DFT results

a single Cu adatom on monolayer WS2 under 1.5% of biaxial tension / r2SCAN+rVV10 / minimum adatom–S distance in the ground-state adsorption geometry 2.26 Å / adatom z coordinate at its ground-state site, with the clean surface's topmost atom at z = 0 1.26 Å / q_Bader at the most stable adsorption site 0.36 e / magnitude of the Hirshfeld atomic spin population N↑ − N↓ of the adatom at the minimum-energy site 0.38 μ_B
a single Ge adatom on monolayer 1T-HfS2 / r2SCAN+rVV10 (remark: may depend on the cell and k-mesh) / adatom–S bond length (shortest) at the lowest-barrier diffusion transition state 2.36 Å / vertical distance above the clean surface's outermost atom at the saddle of the minimum-barrier hop 1.45 Å / Bader charge at the transition state of the lowest-barrier hop 0.88 e / abs(μ_spin) on the adatom (Hirshfeld, easiest-hop saddle) 0.22 μ_B
Sb/1T-ZrS2 monolayer (single adatom) / r2SCAN+rVV10 (remark: may depend on the cell and k-mesh) / adatom–S bond length (shortest) at the lowest-barrier diffusion transition state 2.42 Å / vertical distance above the clean surface's outermost atom at the saddle of the minimum-barrier hop 2.14 Å / Bader charge at the transition state of the lowest-barrier hop 0.54 e / abs(μ_spin) on the adatom (Hirshfeld, easiest-hop saddle) 1.48 μ_B
B/1T-SnS2 monolayer (single adatom) / r2SCAN+rVV10 (remark: may depend on the cell and k-mesh) / adatom–S bond length (shortest) at the lowest-barrier diffusion transition state 1.76 Å / vertical distance above the clean surface's outermost atom at the saddle of the minimum-barrier hop 0.24 Å / Bader charge at the transition state of the lowest-barrier hop 1.51 e / abs(μ_spin) on the adatom (Hirshfeld, easiest-hop saddle) 0.00 μ_B
a single Sb adatom on monolayer 1T-PtS2 / r2SCAN+rVV10 (remark: functionals disagree on its spin) / minimum adatom–S distance in the ground-state adsorption geometry 2.37 Å / adatom z coordinate at its ground-state site, with the clean surface's topmost atom at z = 0 2.31 Å / q_Bader at the most stable adsorption site 0.37 e / magnitude of the Hirshfeld atomic spin population N↑ − N↓ of the adatom at the minimum-energy site 0.94 μ_B